Calculated properties

At the r2SCAN meta-GGA level, N on O's site in a stack of amorphous Al2O3 between Ru(0001) electrodes (distance to the outermost electrode plane 5.6 Å, interface 1, in am-Al2O3, coordination 3 Al, sheet density 10.5×10¹³ cm⁻²) (remark: one site in one model; includes a wider rearrangement of the stack; not checked against measurements) shows a formation energy with EF at the electrode Fermi level, relative to N2 and O2 molecules of 4.87 eV.
According to LAK, C_N in an amorphous-HfO2 stack with TiN(001) electrodes on both sides (interface 1, first electrode layer from the oxide, 5 titanium neighbours, N = 8.6×10¹³ cm⁻²) (remark: one site in one model; not checked against measurements) has a ΔE_form (Fermi level of the electrode, bulk graphite and N2 molecule references) of 2.12 eV.